Computed values

Formula	Symmetry	Theory	Result	measured
CuLaOS	#129	r2SCAN+D3	formation energy -2.3 eV per atom	-
wurtzite InN	#186	AM05	lattice parameter along the a axis 3.538 Å; c-axis length 5.713 Å	a = 3.533, c = 5.693 Å (hexagonal)